Simulation summary

Sr3ZnGa8(SeO3)16 (space group P1)
functional: HSE06
V/N: 14 Å³/atom

YIn2Se4 (space group R-3m)
functional: rev-vdW-DF2
V/N: 30 Å³/atom